First-principles data

With rev-vdW-DF2, we obtain for the reaction Mo(N(CH3)2)4(g) → Mo(s) + 2 HN(CH3)2(g) + 2 CH3NCH2(g) (remark: this method missed its lab check, putting depositions too far uphill) a ΔE_elec of reaction of 0.79 eV, a free energy change of the reaction at 200 °C, 1 bar of each gas of -1.60 eV, a free energy change of the reaction at 300 °C, 1 bar of each gas of -2.07 eV and a free energy change of the reaction at 400 °C, 1 bar of each gas of -2.53 eV.
With optB88-vdW//rev-vdW-DF2, we obtain for the reaction Ru(tmm)(CO)3(g) + 11/3 O3(g) → Ru(s) + 4 CO2(g) + 3 CO(g) + 3 H2O(g) (tmm: trimethylenemethane) (remark: this method missed its lab check, putting depositions too far uphill) a ΔE_elec of reaction of -25.79 eV, a free energy change of the reaction at 200 °C, 1 bar of each gas of -29.37 eV, a free energy change of the reaction at 300 °C, 1 bar of each gas of -30.12 eV and a free energy change of the reaction at 400 °C, 1 bar of each gas of -30.86 eV.